Relaxed structures from a DFT study of the reaction O-H* + Sn(NEtMe)4 → O-Sn(NEtMe)3* + HNEtMe (first ligand exchange) on hydroxylated rutile SnO2(110), with 4.7 terminal OH and 4.7 bridging OH per nm²

They can include metastable forms and reference structures, such as a clean host or a free molecule. Learned potentials proposed many of the starting structures, and made any amorphous part.

A slab (C12H56N4O108Sn49), relaxed in r2SCAN+rVV10 with the first 90 atoms held:
229
Lattice="11.7086 0 0 4.0184 10.9974 0 0 0 37.5" pbc="T T F"
H 0.828 0.143 6.003
H 3.453 1.976 6.006
H 6.062 3.806 6
H 8.692 5.643 6.003
H 11.317 7.475 6.007
H 13.927 9.304 6.001
O 2.922 1.295 6.444
O 5.537 3.125 6.444
O 8.164 4.962 6.444
O 10.786 6.794 6.445
O 13.402 8.622 6.445
O 4.319 10.459 6.444
H 6.565 1.755 6.693
H 9.187 3.588 6.692
H 11.807 5.422 6.694
H 2.718 7.256 6.695
H 5.341 9.089 6.694
H 7.963 10.921 6.693
O 7.095 1.01 7.107
O 9.716 2.843 7.107
O 12.337 4.676 7.109
O 3.249 6.51 7.108
O 5.871 8.343 7.108
O 8.492 10.176 7.108
O 9.669 0.12 8.24
O 12.29 1.953 8.241
O 3.202 3.786 8.242
O 5.824 5.618 8.24
O 8.445 7.452 8.241
O 11.066 9.284 8.242
Sn 2.659 1.777 8.392
Sn 5.279 3.61 8.392
Sn 7.901 5.443 8.391
Sn 10.522 7.275 8.392
Sn 13.143 9.109 8.392
Sn 4.056 10.942 8.392
Sn 8.5 1.793 8.464
Sn 11.122 3.626 8.466
Sn 2.034 5.459 8.466
Sn 4.655 7.292 8.465
Sn 7.277 9.125 8.466
Sn 9.898 10.958 8.466
O 4.719 1.633 8.638
O 7.339 3.466 8.635
O 9.961 5.299 8.638
O 12.582 7.132 8.638
O 3.494 8.965 8.635
O 6.116 10.798 8.637
O 7.262 0.776 9.745
O 9.883 2.609 9.745
O 12.504 4.442 9.746
O 3.417 6.274 9.746
O 6.038 8.107 9.745
O 8.659 9.94 9.746
O 11.658 0.071 10.449
O 5.192 3.738 10.449
O 7.813 5.57 10.449
O 2.571 1.904 10.45
O 10.434 7.403 10.45
O 13.056 9.236 10.45
Sn 1.314 0.911 11.747
O 5.114 1.058 11.712
Sn 3.936 2.744 11.747
O 7.735 2.891 11.712
Sn 6.556 4.577 11.747
O 10.356 4.724 11.713
Sn 9.178 6.41 11.747
O 12.977 6.557 11.713
Sn 11.799 8.243 11.747
O 3.89 8.39 11.713
Sn 14.42 10.076 11.748
O 6.511 10.223 11.714
Sn 7.173 0.904 11.802
Sn 9.794 2.737 11.802
Sn 12.415 4.57 11.802
Sn 3.328 6.403 11.802
Sn 5.949 8.236 11.802
Sn 8.57 10.069 11.802
O 9.226 0.759 11.857
O 11.847 2.592 11.857
O 2.76 4.425 11.858
O 5.381 6.258 11.858
O 8.002 8.091 11.858
O 10.623 9.924 11.857
O 2.657 1.782 13.054
O 5.278 3.615 13.054
O 7.899 5.448 13.054
O 10.52 7.28 13.054
O 13.141 9.114 13.054
O 4.054 10.947 13.054
O 7.116 0.978 13.845
O 9.74 2.816 13.845
O 12.362 4.649 13.844
O 3.289 6.472 13.85
O 5.905 8.301 13.855
O 8.522 10.129 13.853
O 9.64 0.167 15.027
O 12.263 2.003 15.024
Sn 11.697 0.019 15.095
Sn 2.601 1.847 15.106
Sn 8.466 1.844 15.147
Sn 5.225 3.685 15.094
Sn 11.089 3.678 15.149
O 3.17 3.827 15.056
Sn 7.852 5.517 15.099
Sn 13.71 5.516 15.142
O 5.799 5.664 15.052
Sn 10.471 7.353 15.096
O 8.418 7.494 15.05
Sn 13.099 9.189 15.103
O 11.042 9.331 15.061
Sn 5.838 0.012 15.154
O 4.661 1.698 15.189
O 7.286 3.532 15.194
O 9.91 5.365 15.194
O 12.531 7.202 15.194
Sn 4.632 7.351 15.17
O 3.446 9.026 15.178
Sn 7.236 9.171 15.17
O 6.069 10.859 15.18
O 7.21 0.852 16.44
O 9.831 2.688 16.449
O 12.45 4.527 16.444
O 3.362 6.355 16.448
O 5.985 8.193 16.496
O 8.598 10.01 16.462
O 11.622 0.137 17.117
O 5.13 3.815 17.144
O 2.495 1.938 17.17
O 7.764 5.653 17.159
O 10.381 7.481 17.154
O 13.05 9.313 17.163
O 5.063 1.126 18.208
O 7.689 2.963 18.272
O 10.298 4.789 18.29
O 12.931 6.621 18.261
O 3.862 8.44 18.335
Sn 3.887 2.783 18.411
Sn 6.52 4.621 18.417
Sn 9.148 6.462 18.434
Sn 11.782 8.306 18.407
O 6.465 10.253 18.39
Sn 1.244 0.936 18.486
Sn 7.115 0.984 18.491
Sn 9.753 2.797 18.507
Sn 12.365 4.649 18.495
Sn 3.281 6.467 18.489
Sn 8.528 10.145 18.515
Sn 14.426 10.154 18.467
Sn 5.897 8.303 18.6
O 10.603 9.964 18.646
O 9.167 0.809 18.65
O 11.823 2.667 18.659
O 2.732 4.465 18.659
O 5.352 6.28 18.664
O 7.983 8.131 18.731
O 4.032 10.971 19.739
O 2.704 1.751 19.808
O 5.311 3.556 19.766
O 7.926 5.404 19.803
O 10.583 7.233 19.779
O 13.158 9.072 19.798
H 3.278 1.002 20.172
H 5.845 2.799 20.161
H 8.458 4.652 20.198
H 11.121 6.483 20.177
H 13.687 8.312 20.176
O 8.382 10.766 20.431
O 6.803 1.426 20.453
O 9.477 3.246 20.476
O 12.12 5.123 20.465
O 2.996 6.933 20.451
O 5.633 8.341 20.674
H 6.135 0.79 20.766
H 4.853 7.766 20.808
H 8.883 2.584 20.859
H 11.557 4.452 20.875
H 2.444 6.258 20.871
H 8.032 10.111 21.099
H 4.565 10.265 21.257
H 7.824 7.374 21.404
H 9.374 8.203 21.511
H 14.173 10.555 21.676
H 6.046 6.063 21.821
H 11.686 1.39 21.86
H 3.856 4.851 21.863
H 1.695 1.058 22.11
C 8.473 7.938 22.07
H 14.635 8.951 22.247
H 5.203 3.82 22.327
N 4.447 10.382 22.29
C 0.692 0.834 22.471
N 7.808 9.168 22.512
C 14.709 10.02 22.464
C 4.613 4.686 22.63
H 4.135 0.906 22.67
C 5.539 5.887 22.773
H 8.783 7.288 22.902
H 9.666 9.97 22.884
Sn 5.844 8.89 23.091
N 4.839 7.118 23.162
C 8.692 9.942 23.391
H 0.611 1.134 23.51
H 6.318 5.623 23.511
C 4.2 0.367 23.617
H 4.119 4.438 23.57
H 13.054 10.042 23.787
C 14.103 10.341 23.811
H 10.111 0.413 24.029
H 3.007 6.467 23.974
H 3.224 0.393 24.104
H 4.902 0.901 24.261
C 3.945 6.934 24.296
H 8.864 9.433 24.351
H 7.754 7.483 24.649
H 14.585 9.804 24.627
H 3.712 7.889 24.764
H 0.486 0.127 25.083
H 4.377 6.296 25.083
N 5.765 9.436 25.105
H 6.412 6.748 25.535
C 7.229 7.465 25.607
C 5.281 10.667 25.685
H 2.056 0.421 25.849
C 6.726 8.836 26.016
H 7.588 9.51 26.179
H 7.94 7.095 26.347
H 4.838 10.465 26.672
H 6.241 8.743 27.002

A slab (C9H47N3O108Sn49), relaxed in r2SCAN+rVV10 with the first 90 atoms held:
216
Lattice="11.7086 0 0 4.0184 10.9974 0 0 0 37.5" pbc="T T F"
H 0.828 0.143 6.003
H 3.453 1.976 6.006
H 6.062 3.806 6
H 8.692 5.643 6.003
H 11.317 7.475 6.007
H 13.927 9.304 6.001
O 2.922 1.295 6.444
O 5.537 3.125 6.444
O 8.164 4.962 6.444
O 10.786 6.794 6.445
O 13.402 8.622 6.445
O 4.319 10.459 6.444
H 6.565 1.755 6.693
H 9.187 3.588 6.692
H 11.807 5.422 6.694
H 2.718 7.256 6.695
H 5.341 9.089 6.694
H 7.963 10.921 6.693
O 7.095 1.01 7.107
O 9.716 2.843 7.107
O 12.337 4.676 7.109
O 3.249 6.51 7.108
O 5.871 8.343 7.108
O 8.492 10.176 7.108
O 9.669 0.12 8.24
O 12.29 1.953 8.241
O 3.202 3.786 8.242
O 5.824 5.619 8.24
O 8.445 7.452 8.241
O 11.066 9.284 8.242
Sn 2.659 1.777 8.392
Sn 5.279 3.61 8.392
Sn 7.901 5.443 8.391
Sn 10.522 7.275 8.392
Sn 13.143 9.109 8.392
Sn 4.056 10.942 8.392
Sn 8.5 1.793 8.465
Sn 11.122 3.626 8.466
Sn 2.034 5.459 8.466
Sn 4.655 7.292 8.465
Sn 7.277 9.125 8.466
Sn 9.898 10.958 8.466
O 4.719 1.633 8.638
O 7.339 3.466 8.635
O 9.961 5.299 8.638
O 12.582 7.132 8.639
O 3.494 8.965 8.635
O 6.116 10.798 8.637
O 7.262 0.776 9.745
O 9.883 2.609 9.745
O 12.504 4.442 9.746
O 3.417 6.274 9.745
O 6.038 8.107 9.745
O 8.659 9.94 9.746
O 11.658 0.071 10.449
O 2.571 1.904 10.45
O 5.192 3.738 10.449
O 7.813 5.571 10.449
O 10.434 7.403 10.45
O 13.055 9.236 10.45
Sn 1.314 0.911 11.747
O 5.114 1.058 11.712
Sn 3.936 2.744 11.747
O 7.735 2.891 11.712
Sn 6.556 4.577 11.747
O 10.356 4.724 11.713
Sn 9.178 6.41 11.747
O 12.977 6.557 11.713
Sn 11.799 8.243 11.747
O 3.89 8.39 11.713
Sn 14.42 10.076 11.748
O 6.511 10.223 11.714
Sn 7.173 0.905 11.802
Sn 9.794 2.737 11.802
Sn 12.415 4.57 11.802
Sn 3.328 6.403 11.802
Sn 5.949 8.236 11.802
Sn 8.57 10.069 11.803
O 9.226 0.759 11.857
O 11.847 2.592 11.857
O 2.76 4.425 11.858
O 5.381 6.258 11.858
O 8.002 8.091 11.858
O 10.623 9.924 11.857
O 2.657 1.782 13.054
O 5.278 3.615 13.054
O 7.899 5.448 13.054
O 10.52 7.281 13.055
O 13.141 9.114 13.055
O 4.054 10.947 13.054
O 7.128 0.985 13.844
O 9.74 2.812 13.849
O 12.365 4.648 13.847
O 3.283 6.464 13.85
O 5.901 8.293 13.845
O 8.525 10.129 13.839
O 9.635 0.167 15.037
O 12.266 2.002 15.038
Sn 5.852 0.016 15.125
Sn 11.696 0.018 15.099
Sn 2.605 1.847 15.111
Sn 5.223 3.677 15.109
Sn 11.089 3.679 15.15
O 3.171 3.826 15.058
Sn 7.85 5.515 15.096
O 5.793 5.654 15.062
Sn 10.478 7.352 15.097
O 8.421 7.496 15.054
Sn 7.237 9.172 15.144
Sn 13.101 9.186 15.113
O 11.048 9.333 15.053
O 4.664 1.692 15.187
Sn 8.467 1.846 15.163
O 7.283 3.528 15.196
O 9.91 5.366 15.19
Sn 13.71 5.513 15.157
O 12.537 7.201 15.189
Sn 4.619 7.339 15.156
O 3.445 9.023 15.174
O 6.071 10.858 15.168
O 12.449 4.526 16.447
O 5.98 8.18 16.45
O 8.612 10.035 16.419
O 7.183 0.862 16.456
O 9.828 2.694 16.452
O 3.362 6.357 16.466
O 11.623 0.128 17.121
O 7.764 5.629 17.147
O 10.414 7.48 17.149
O 2.525 1.94 17.18
O 5.122 3.764 17.177
O 13.048 9.315 17.181
O 7.682 2.954 18.285
O 10.298 4.789 18.273
O 12.928 6.62 18.275
O 6.474 10.26 18.262
O 5.06 1.098 18.391
Sn 6.518 4.616 18.414
Sn 9.157 6.458 18.409
Sn 11.786 8.306 18.434
O 3.871 8.441 18.353
Sn 8.519 10.127 18.442
Sn 1.262 0.937 18.474
Sn 7.13 0.976 18.515
Sn 3.863 2.769 18.488
Sn 9.755 2.797 18.51
Sn 12.36 4.65 18.499
Sn 3.282 6.474 18.529
Sn 5.909 8.302 18.512
Sn 14.437 10.152 18.493
O 9.178 0.805 18.631
O 11.823 2.668 18.644
O 8.012 8.126 18.555
O 2.726 4.468 18.676
O 5.358 6.284 18.673
O 10.585 9.967 18.692
O 4.049 10.988 19.742
O 2.684 1.702 19.836
O 5.314 3.583 19.8
O 7.921 5.427 19.787
O 10.548 7.257 19.79
O 13.163 9.082 19.821
H 8.454 4.687 20.194
H 11.078 6.513 20.198
H 13.687 8.328 20.224
H 5.821 2.862 20.253
O 6.957 1.465 20.492
O 9.49 3.265 20.472
O 12.072 5.104 20.469
O 2.948 6.899 20.483
O 6.049 8.576 20.523
O 8.113 10.244 20.483
H 7.448 9.503 20.626
H 8.868 2.617 20.839
H 11.442 4.469 20.842
H 2.331 6.239 20.832
H 5.946 7.731 20.976
H 6.809 0.698 21.058
H 4.886 10.981 21.15
H 12.273 2.248 21.449
H 2.348 3.671 21.392
H 3.849 4.561 21.533
Sn 3.389 0.835 21.654
H 10.436 9.845 21.652
H 3.778 9.033 21.938
N 1.271 0.357 22.049
C 3.172 3.887 22.074
C 12.196 1.587 22.311
N 3.866 2.65 22.403
H 8.389 8.793 22.438
H 11.144 1.34 22.451
H 5.758 3.578 22.513
C 10.363 9.581 22.71
H 10.878 8.624 22.83
C 3.763 9.573 22.886
H 14.608 10.24 22.893
H 2.069 5.497 23.002
H 5.912 9.62 23.048
H 5.694 1.921 23.138
C 5.139 2.857 23.066
C 8.897 9.479 23.123
C 5.072 10.313 23.093
H 0.873 2.089 23.198
N 8.201 10.758 23.204
C 2.632 4.611 23.305
H 10.886 10.33 23.312
H 3.624 8.843 23.686
H 1.965 3.967 23.884
H 3.437 4.941 23.964
H 5.01 3.241 24.087
H 8.834 9.012 24.114
H 5.114 10.809 24.066
C 4.084 0.276 24.553
H 3.569 1.238 24.562
H 5.069 0.433 25.02
H 7.541 10.586 25.204

A slab (C9H47N3O108Sn49), relaxed in r2SCAN+rVV10 with the first 90 atoms held:
216
Lattice="11.7086 0 0 4.0184 10.9974 0 0 0 37.5" pbc="T T F"
H 0.828 0.143 6.003
H 3.453 1.976 6.006
H 6.062 3.806 6
H 8.692 5.643 6.003
H 11.317 7.475 6.007
H 13.927 9.304 6.001
O 2.922 1.295 6.444
O 5.537 3.125 6.444
O 8.164 4.962 6.444
O 10.786 6.794 6.445
O 13.402 8.622 6.445
O 4.319 10.459 6.444
H 6.565 1.755 6.693
H 9.187 3.588 6.692
H 11.807 5.422 6.694
H 2.718 7.256 6.695
H 5.341 9.089 6.694
H 7.963 10.921 6.693
O 7.095 1.01 7.107
O 9.716 2.843 7.107
O 12.337 4.676 7.109
O 3.249 6.51 7.108
O 5.871 8.343 7.108
O 8.492 10.176 7.108
O 9.669 0.12 8.24
O 12.29 1.953 8.241
O 3.202 3.786 8.242
O 5.824 5.619 8.24
O 8.445 7.452 8.241
O 11.066 9.284 8.242
Sn 2.659 1.777 8.392
Sn 5.279 3.61 8.392
Sn 7.901 5.443 8.391
Sn 10.522 7.275 8.392
Sn 13.143 9.109 8.392
Sn 4.056 10.942 8.392
Sn 8.5 1.793 8.465
Sn 11.122 3.626 8.466
Sn 2.034 5.459 8.466
Sn 4.655 7.292 8.465
Sn 7.277 9.125 8.466
Sn 9.898 10.958 8.466
O 4.719 1.633 8.638
O 7.339 3.466 8.635
O 9.961 5.299 8.638
O 12.582 7.132 8.639
O 3.494 8.965 8.635
O 6.116 10.798 8.637
O 7.262 0.776 9.745
O 9.883 2.609 9.745
O 12.504 4.442 9.746
O 3.417 6.274 9.745
O 6.038 8.107 9.745
O 8.659 9.94 9.746
O 11.658 0.071 10.449
O 2.571 1.904 10.45
O 5.192 3.738 10.449
O 7.813 5.571 10.449
O 10.434 7.403 10.45
O 13.055 9.236 10.45
Sn 1.314 0.911 11.747
O 5.114 1.058 11.712
Sn 3.936 2.744 11.747
O 7.735 2.891 11.712
Sn 6.556 4.577 11.747
O 10.356 4.724 11.713
Sn 9.178 6.41 11.747
O 12.977 6.557 11.713
Sn 11.799 8.243 11.747
O 3.89 8.39 11.713
Sn 14.42 10.076 11.748
O 6.511 10.223 11.714
Sn 7.173 0.905 11.802
Sn 9.794 2.737 11.802
Sn 12.415 4.57 11.802
Sn 3.328 6.403 11.802
Sn 5.949 8.236 11.802
Sn 8.57 10.069 11.803
O 9.226 0.759 11.857
O 11.847 2.592 11.857
O 2.76 4.425 11.858
O 5.381 6.258 11.858
O 8.002 8.091 11.858
O 10.623 9.924 11.857
O 2.657 1.782 13.054
O 5.278 3.615 13.054
O 7.899 5.448 13.054
O 10.52 7.281 13.055
O 13.141 9.114 13.055
O 4.054 10.947 13.054
O 7.128 0.985 13.844
O 9.74 2.812 13.849
O 12.365 4.647 13.847
O 3.283 6.463 13.85
O 5.901 8.292 13.845
O 8.525 10.13 13.839
O 9.636 0.167 15.037
O 12.266 2.002 15.039
Sn 5.852 0.016 15.124
Sn 11.696 0.018 15.1
Sn 2.604 1.847 15.11
Sn 5.223 3.677 15.108
O 3.172 3.826 15.06
Sn 7.85 5.515 15.096
O 5.793 5.654 15.062
Sn 10.478 7.352 15.096
O 8.421 7.496 15.054
Sn 7.237 9.172 15.142
Sn 13.102 9.187 15.113
O 11.048 9.333 15.054
O 4.663 1.693 15.188
Sn 8.467 1.846 15.163
O 7.283 3.528 15.197
Sn 11.088 3.678 15.15
O 9.91 5.366 15.191
Sn 13.71 5.513 15.156
O 12.537 7.201 15.19
Sn 4.618 7.339 15.156
O 3.445 9.023 15.174
O 6.071 10.858 15.168
O 12.448 4.527 16.447
O 5.98 8.18 16.449
O 8.612 10.035 16.416
O 7.183 0.863 16.456
O 9.825 2.695 16.455
O 3.362 6.357 16.464
O 11.622 0.129 17.123
O 7.765 5.626 17.149
O 10.414 7.478 17.149
O 2.524 1.939 17.18
O 5.126 3.765 17.178
O 13.049 9.317 17.182
O 7.679 2.952 18.3
O 10.297 4.788 18.275
O 12.928 6.621 18.275
O 3.871 8.441 18.35
O 6.474 10.261 18.261
O 5.059 1.098 18.386
Sn 6.518 4.617 18.418
Sn 9.157 6.458 18.41
Sn 11.787 8.306 18.432
Sn 8.519 10.126 18.438
Sn 1.262 0.936 18.476
Sn 7.128 0.973 18.515
Sn 3.864 2.771 18.481
Sn 9.756 2.796 18.513
Sn 12.36 4.651 18.498
Sn 3.282 6.475 18.526
Sn 5.91 8.302 18.51
Sn 14.439 10.153 18.497
O 9.178 0.806 18.636
O 11.824 2.668 18.645
O 8.011 8.126 18.553
O 2.726 4.468 18.674
O 5.357 6.283 18.671
O 10.585 9.965 18.687
O 4.053 10.989 19.748
O 2.69 1.706 19.835
O 5.308 3.585 19.805
O 7.921 5.429 19.79
O 10.549 7.259 19.79
O 13.163 9.082 19.821
H 8.454 4.69 20.198
H 11.078 6.514 20.198
H 13.688 8.328 20.223
H 5.81 2.867 20.264
O 6.939 1.429 20.501
O 9.494 3.268 20.475
O 12.071 5.104 20.468
O 2.952 6.902 20.48
O 6.044 8.57 20.518
O 8.12 10.25 20.477
H 7.47 9.505 20.643
H 11.44 4.469 20.839
H 2.337 6.242 20.832
H 8.885 2.615 20.852
H 6.808 0.642 21.042
H 5.895 7.731 20.969
H 4.929 10.961 21.159
H 2.317 3.68 21.37
H 12.285 2.222 21.486
H 3.814 4.574 21.535
Sn 3.415 0.857 21.644
H 3.843 8.996 21.919
N 1.311 0.332 22.059
C 3.122 3.907 22.068
H 9.788 9.772 22.086
C 12.22 1.548 22.339
N 3.808 2.677 22.436
H 7.994 8.121 22.395
H 11.172 1.284 22.477
H 5.685 3.631 22.596
H 13.698 5.524 22.946
C 3.827 9.517 22.877
H 14.663 10.172 22.903
H 5.976 9.592 23.037
C 5.059 2.905 23.136
C 9.285 9.732 23.054
C 5.126 10.273 23.091
H 0.894 2.042 23.232
H 5.619 1.975 23.234
H 9.461 7.575 23.208
C 8.68 8.339 23.217
N 8.329 10.823 23.165
C 2.55 4.647 23.275
H 3.705 8.771 23.665
H 1.873 4.008 23.846
H 10.061 9.881 23.821
H 3.338 4.991 23.948
H 4.891 3.297 24.147
H 5.158 10.759 24.069
H 8.132 8.25 24.158
C 4.006 0.191 24.53
H 3.346 1.061 24.559
H 4.915 0.459 25.091
H 7.529 10.377 25.085

A slab (C9H47N3O108Sn49), relaxed in r2SCAN+rVV10 with the first 90 atoms held:
216
Lattice="11.7086 0 0 4.0184 10.9974 0 0 0 37.5" pbc="T T F"
H 0.828 0.143 6.003
H 3.453 1.976 6.006
H 6.062 3.806 6
H 8.692 5.643 6.003
H 11.317 7.475 6.007
H 13.927 9.304 6.001
O 2.922 1.295 6.444
O 5.537 3.125 6.444
O 8.164 4.962 6.444
O 10.786 6.794 6.445
O 13.402 8.622 6.445
O 4.319 10.459 6.444
H 6.565 1.755 6.693
H 9.187 3.588 6.692
H 11.807 5.422 6.694
H 2.718 7.256 6.695
H 5.341 9.089 6.694
H 7.963 10.921 6.693
O 7.095 1.01 7.107
O 9.716 2.843 7.107
O 12.337 4.676 7.109
O 3.249 6.51 7.108
O 5.871 8.343 7.108
O 8.492 10.176 7.108
O 9.669 0.12 8.24
O 12.29 1.953 8.241
O 3.202 3.786 8.242
O 5.824 5.618 8.24
O 8.445 7.452 8.241
O 11.066 9.284 8.242
Sn 2.659 1.777 8.392
Sn 5.279 3.61 8.392
Sn 7.901 5.443 8.391
Sn 10.522 7.275 8.392
Sn 13.143 9.109 8.392
Sn 4.056 10.942 8.392
Sn 8.5 1.793 8.464
Sn 11.122 3.626 8.466
Sn 2.034 5.459 8.466
Sn 4.655 7.292 8.465
Sn 7.277 9.125 8.466
Sn 9.898 10.958 8.466
O 4.719 1.633 8.638
O 7.339 3.466 8.635
O 9.961 5.299 8.638
O 12.582 7.132 8.638
O 3.494 8.965 8.635
O 6.116 10.798 8.637
O 7.262 0.776 9.745
O 9.883 2.609 9.745
O 12.504 4.442 9.746
O 3.417 6.274 9.746
O 6.038 8.107 9.745
O 8.659 9.94 9.746
O 11.658 0.071 10.449
O 5.192 3.738 10.449
O 7.813 5.57 10.449
O 2.571 1.904 10.45
O 10.434 7.403 10.45
O 13.056 9.236 10.45
Sn 1.314 0.911 11.747
O 5.114 1.058 11.712
Sn 3.936 2.744 11.747
O 7.735 2.891 11.712
Sn 6.556 4.577 11.747
O 10.356 4.724 11.713
Sn 9.178 6.41 11.747
O 12.977 6.557 11.713
Sn 11.799 8.243 11.747
O 3.89 8.39 11.713
Sn 14.42 10.076 11.748
O 6.511 10.223 11.714
Sn 7.173 0.904 11.802
Sn 9.794 2.737 11.802
Sn 12.415 4.57 11.802
Sn 3.328 6.403 11.802
Sn 5.949 8.236 11.802
Sn 8.57 10.069 11.802
O 9.226 0.759 11.857
O 11.847 2.592 11.857
O 2.76 4.425 11.858
O 5.381 6.258 11.858
O 8.002 8.091 11.858
O 10.623 9.924 11.857
O 2.657 1.782 13.054
O 5.278 3.615 13.054
O 7.899 5.448 13.054
O 10.52 7.28 13.054
O 13.141 9.114 13.054
O 4.054 10.947 13.054
O 9.743 2.804 13.847
O 12.364 4.641 13.845
O 3.28 6.475 13.843
O 5.909 8.308 13.849
O 7.123 0.967 13.852
O 8.523 10.136 13.855
O 12.269 1.999 15.045
O 3.172 3.826 15.045
O 11.038 9.327 15.049
Sn 11.699 0.022 15.101
O 9.643 0.167 15.057
Sn 2.611 1.848 15.109
Sn 5.226 3.683 15.099
Sn 11.088 3.676 15.15
Sn 7.85 5.516 15.092
Sn 13.708 5.509 15.145
O 5.795 5.664 15.054
Sn 10.473 7.349 15.097
Sn 4.624 7.351 15.148
O 8.42 7.497 15.051
Sn 13.092 9.184 15.092
Sn 5.842 0.008 15.167
O 4.666 1.696 15.195
Sn 8.459 1.845 15.159
O 7.284 3.531 15.177
O 9.911 5.363 15.186
O 12.531 7.196 15.186
O 3.442 9.034 15.181
Sn 7.25 9.18 15.171
O 6.067 10.863 15.191
O 9.836 2.683 16.445
O 3.364 6.347 16.434
O 7.194 0.859 16.464
O 12.455 4.514 16.45
O 5.973 8.205 16.455
O 8.601 10.034 16.484
O 7.773 5.629 17.139
O 13.007 9.304 17.142
O 11.638 0.146 17.159
O 2.536 1.955 17.179
O 5.133 3.784 17.154
O 10.39 7.475 17.154
O 7.686 2.96 18.205
O 3.829 8.448 18.225
O 10.316 4.792 18.273
O 12.926 6.615 18.275
O 5.057 1.099 18.4
Sn 6.523 4.629 18.405
Sn 9.144 6.455 18.423
Sn 11.773 8.29 18.42
Sn 14.39 10.128 18.404
O 6.48 10.29 18.363
Sn 1.292 0.963 18.476
Sn 7.127 0.987 18.528
Sn 3.9 2.79 18.464
Sn 9.738 2.814 18.497
Sn 12.375 4.631 18.507
Sn 3.281 6.478 18.479
Sn 5.896 8.309 18.517
O 9.203 0.798 18.648
O 5.352 6.296 18.633
O 7.955 8.097 18.578
Sn 8.532 10.109 18.571
O 11.804 2.63 18.663
O 2.743 4.485 18.652
O 10.631 9.974 18.659
O 2.623 1.858 19.803
O 5.331 3.597 19.785
O 7.928 5.403 19.78
O 10.552 7.25 19.795
O 13.189 9.064 19.779
O 4.066 10.882 19.788
H 5.914 2.856 20.162
H 8.466 4.649 20.176
H 11.08 6.502 20.199
H 13.727 8.316 20.175
H 4.582 10.106 20.183
O 6.994 1.663 20.44
O 9.436 3.268 20.45
O 3.03 6.951 20.449
O 12.119 5.097 20.47
O 5.451 8.699 20.456
O 8.406 10 20.53
H 4.792 8.044 20.741
H 2.892 1.641 20.811
H 8.757 2.644 20.766
H 11.55 4.43 20.88
H 2.482 6.273 20.869
H 6.741 1.058 21.193
H 10.962 9.633 21.245
H 0.629 0.941 21.774
H 12.321 10.531 21.891
H 5.165 2.601 22.114
H 3.693 3.573 22.145
H 8.917 7.503 22.057
C 11.371 10.052 22.166
N 3.36 1.494 22.287
H 6.578 8.27 22.298
Sn 8.456 10.687 22.307
H 7.862 6.179 22.536
N 6.435 0.117 22.609
C 4.178 2.686 22.565
H 5.454 10.562 22.552
C 1.072 0.585 22.703
H 12.295 8.186 22.692
C 8.292 7.125 22.873
C 2.173 1.509 23.171
H 1.801 2.541 23.183
C 7.183 8.121 23.195
C 11.642 8.93 23.157
H 10.718 8.425 23.445
H 0.28 0.539 23.454
H 4.303 2.848 23.643
H 7.9 1.19 23.651
H 8.927 6.917 23.737
N 7.613 9.436 23.669
C 6.886 0.801 23.813
H 6.241 1.652 24.035
H 6.523 7.704 23.97
H 12.14 9.286 24.06
H 2.467 1.269 24.203
H 6.916 0.16 24.702
C 8.224 9.434 24.987
H 9.17 8.877 25.065
H 8.422 10.46 25.315
H 7.523 8.993 25.706
